Task: estimate the r²SCAN on HSE06 geometries result for C_O-Mg_Si in α-quartz silica [No. 154] (charge 0, spin 1, about C1 symmetry, nucleus: O with 2 Si at 1.62 Å, 2.97 Å from the atom with the most spin) (remark: the ground state is unsure; in a test radical the isotropic part was over 25% off the all-electron value).
Answer: ¹⁷O hyperfine coupling (Axx + Ayy + Azz)/3 -8.77 MHz and uniaxial hyperfine constant b of the oxygen-17 nucleus (A∥ = a + 2b) -1.07 MHz